* monoclinic Hf₄C₂O (C2/m, no. 12): DFT-r2SCAN states at the Fermi level per eV per atom of its element (Hf 5d) 0.47, states at the Fermi level per eV per atom of its element (C 2p) 0.083, states at the Fermi level per eV per atom of its element (O 2p) 0.065
* rhombohedral AsTe₃ (R-3m, no. 166): r2SCAN+rVV10 states at the Fermi level per eV per atom of its element (As 4s) 0.049, states at the Fermi level per eV per atom of its element (As 4p) 0.38, states at the Fermi level per eV per atom of its element (Te 5s) 0.033, states at the Fermi level per eV per atom of its element (Te 5p) 0.50
* monoclinic Ga₃Mn₄Sc₂C₃ (C2/c, no. 15): DFT-r2SCAN states at the Fermi level per eV per atom of its element (Sc 3d) 0.39, states at the Fermi level per eV per atom of its element (Mn 3d) 0.55, states at the Fermi level per eV per atom of its element (Ga 4s) 0.014, states at the Fermi level per eV per atom of its element (Ga 4p) 0.14, states at the Fermi level per eV per atom of its element (C 2p) 0.096
* Zr5Ga2Sn (I4/mcm): DFT-r2SCAN states at the Fermi level per eV per atom of its element (Zr 4d) 0.92, states at the Fermi level per eV per atom of its element (Ga 4s) 0.018, states at the Fermi level per eV per atom of its element (Ga 4p) 0.20, states at the Fermi level per eV per atom of its element (Sn 5s) 0.010, states at the Fermi level per eV per atom of its element (Sn 5p) 0.070
* cubic ZnAg₄La (F-43m, no. 216): DFT-r2SCAN states at the Fermi level per eV per atom of its element (La 5d) 0.91, states at the Fermi level per eV per atom of its element (La 4f) 0.20, states at the Fermi level per eV per atom of its element (Ag 4d) 0.055, states at the Fermi level per eV per atom of its element (Zn 3d) 0.003
* monoclinic Sn₂Pd₃Ge (P2₁/m, no. 11): DFT-r2SCAN states at the Fermi level per eV per atom of its element (Pd 4d) 0.18, states at the Fermi level per eV per atom of its element (Sn 5s) 0.099, states at the Fermi level per eV per atom of its element (Sn 5p) 0.27, states at the Fermi level per eV per atom of its element (Ge 4s) 0.059, states at the Fermi level per eV per atom of its element (Ge 4p) 0.39
* rhombohedral Al₇Cu₂La₃ (R-3m, no. 166): DFT-r2SCAN states at the Fermi level per eV per atom of its element (La 5d) 0.79, states at the Fermi level per eV per atom of its element (La 4f) 0.077, states at the Fermi level per eV per atom of its element (Cu 3d) 0.073, states at the Fermi level per eV per atom of its element (Al 3p) 0.30
* orthorhombic AgTi₂N (Pmmn, no. 59): DFT-r2SCAN states at the Fermi level per eV per atom of its element (Ti 3d) 0.54, states at the Fermi level per eV per atom of its element (Ag 4d) 0.031, states at the Fermi level per eV per atom of its element (N 2p) 0.031
* monoclinic AlMo₆V₂ (C2/m, no. 12): DFT-r2SCAN states at the Fermi level per eV per atom of its element (V 3d) 1.15, states at the Fermi level per eV per atom of its element (Mo 4d) 0.56, states at the Fermi level per eV per atom of its element (Al 3p) 0.31
* cubic Zr₃ScO (Pm-3m, no. 221): DFT-r2SCAN states at the Fermi level per eV per atom of its element (Sc 3d) 1.22, states at the Fermi level per eV per atom of its element (Zr 4d) 0.99, states at the Fermi level per eV per atom of its element (O 2p) 0.071
* trigonal ZnNi₃Ti₂ (P-3m1, no. 164): DFT-r2SCAN states at the Fermi level per eV per atom of its element (Ti 3d) 1.02, states at the Fermi level per eV per atom of its element (Ni 3d) 0.57, states at the Fermi level per eV per atom of its element (Zn 3d) 0.011
* tetragonal ZnRh₆Mo (P4/mmm, no. 123): DFT-r2SCAN states at the Fermi level per eV per atom of its element (Mo 4d) 0.69, states at the Fermi level per eV per atom of its element (Rh 4d) 0.87, states at the Fermi level per eV per atom of its element (Zn 3d) 0.041